formula, space group, theory, result
Ce₃Fe₂O₉, #123, r2SCAN meta-GGA, atomic volume 14 Å3/atom
Mn₂Ni₆H, #225, r2SCAN meta-GGA, highest magnetic moment on any atom 3.66 Bohr magnetons; saturation magnetisation μ_0M_s 1.39 T; magnitude of the spin polarisation of the Fermi-level density of states 31 %; energy of the lowest non-ferromagnetic order relative to the ferromagnetic state 92 meV per magnetic atom